First-principles data

Compound & Case & Method & Remark & Result \\
\hline
InGaZnO4 in the amorphous state & O atom (bonded to 2 In, 1 Ga and 1 Zn; 2.86 Å from the defect) at interstitial H (charge +1; as a hydroxyl; nearest metals In at 2.5 Å, In at 2.7 Å, Ga at 2.7 Å, Ga at 2.9 Å and In at 3.1 Å) & r²SCAN & such values missed their lab check; a learned potential made the glass & ¹⁷O NMR quadrupolar coupling parameter C_Q 2.54 MHz; EFG asymmetry parameter η 0.49 \\
amorphous InGaZnO_x (In/Ga/Zn molar ratio 1/3/2) & O atom (bonded to 3 Ga; 2.74 Å from the defect) at an O vacancy holding one H (charge -1; as H on metal; the missing O was bonded to 1 In and 3 Ga; nearest metals Ga at 1.8 Å, Ga at 2.2 Å, In at 2.2 Å, Ga at 2.4 Å and Ga at 3.0 Å) & HSE06 on r2SCAN geometries & such values missed their lab check; a learned potential made the glass; metals trap two of the electrons, and in HSE06 such forms are almost never as stable as charge +1; includes a lasting rearrangement of the glass & ¹⁷O NMR quadrupolar coupling parameter C_Q 6.28 MHz \\
amorphous InGaZnO_x (In/Ga/Zn molar ratio 4/1/1) & O atom (bonded to 2 In and 1 Ga; 2.90 Å from the defect) at an O vacancy (charge +2; the missing O was bonded to 3 In and 1 Ga; nearest metals In at 2.2 Å, In at 2.4 Å, Ga at 2.6 Å, In at 2.8 Å and In at 3.8 Å) & HSE06 on r2SCAN geometries & such values missed their lab check; a learned potential made the glass & ¹⁷O NMR quadrupolar coupling parameter C_Q 4.14 MHz \\
a-InGaO (In:Ga = 1:1) & O atom (bonded to 1 In and 2 Ga; 3.96 Å from the defect) at interstitial H (charge +1; as a hydroxyl; nearest metals Ga at 2.4 Å, In at 2.6 Å, Ga at 2.9 Å, In at 3.0 Å and In at 3.2 Å) & r²SCAN & such values missed their lab check; a learned potential made the glass & ¹⁷O NMR quadrupolar coupling parameter C_Q 5.10 MHz; EFG asymmetry parameter η 0.41 \\
a-GaZnO (Ga:Zn = 1:1) & O atom (bonded to 3 Ga; 2.86 Å from the defect) at interstitial H (charge +1; as a hydroxyl; nearest metals Ga at 2.2 Å, Zn at 2.4 Å, Zn at 2.5 Å, Zn at 2.6 Å and Ga at 2.7 Å) & HSE06 on r2SCAN geometries & such values missed their lab check; a learned potential made the glass & ¹⁷O NMR quadrupolar coupling parameter C_Q 5.05 MHz \\
amorphous In-Ga-Zn oxide (In:Ga:Zn = 2:1:1) & O atom (bonded to 2 In and 1 Ga; 3.47 Å from the defect) at an O vacancy holding two H (charge +2; as one H on metal and a hydroxyl; the missing O was bonded to 2 In and 2 Zn; nearest metals Zn at 1.9 Å, In at 2.2 Å, In at 2.2 Å, Zn at 2.6 Å and Zn at 3.5 Å) & LAK on r2SCAN geometries & such values missed their lab check; a learned potential made the glass & ¹⁷O NMR quadrupolar coupling parameter C_Q 4.68 MHz \\
a-GaZnO (Ga:Zn = 5:1) & O atom (bonded to 2 Ga and 1 Zn at 1.85 to 2.12 Å), quenched structure 1, no defects & r2SCAN with semicore states & such values missed their lab check; a learned potential made the glass & ¹⁷O NMR quadrupolar coupling parameter C_Q 5.68 MHz \\
amorphous In-Ga-Zn oxide (In:Ga:Zn = 1:1:4) & O atom (bonded to 1 Ga and 3 Zn at 1.92 to 2.24 Å), defect-free, quenched sample 1 & r²SCAN & such values missed their lab check; a learned potential made the glass & ¹⁷O NMR quadrupolar coupling parameter C_Q 1.69 MHz; EFG asymmetry parameter η 0.56 \\